otherwise Cl-terminated Ge(001)-(2×1), reaction SbH3(g) → SbH2* + H* (dissociative adsorption) at the two atoms of one dimer (bare Ge and bare Ge), 2.56 nm² slab cell by r²SCAN+rVV10 -> Sb-Ge distance at the transition state (a bond that the reaction forms) 2.64 Å, H-Ge distance at the transition state (a bond that the reaction forms) 2.06 Å, Sb-H distance at the transition state (a bond that the reaction breaks) 1.86 Å, lower bound on the transition state's imaginary frequency 760 cm-1